DFT results

BNbO<sub>4</sub> (F-43m, #216); HISS+SOC; theoretical energy gap 7.01 eV
intermetallic SrMg<sub>2</sub>AuGa (I4mm, #107), neutral Ga vacancy defect, simulation box of 25 atoms; r²SCAN; average nearest-neighbor outward relaxation at the defect site 0.065 Å; largest displacement of a host atom 0.116 Å